Computed values

With r²SCAN, we obtain for an O atom (bonded to 1 In and 2 Ga; 3.21 Å from the defect) at interstitial H (charge -1; as H on metal; nearest metals In at 1.7 Å, Ga at 2.9 Å, In at 2.9 Å, Ga at 3.4 Å and Ga at 3.5 Å) in amorphous InGaZnO4 of low density (5.53 g/cm³) (remark: such values missed their lab check; a learned potential made the glass; usually not the lowest form at this charge; includes a lasting rearrangement of the glass) a ¹⁷O C_Q of 3.81 MHz and a quadrupolar asymmetry of 0.38.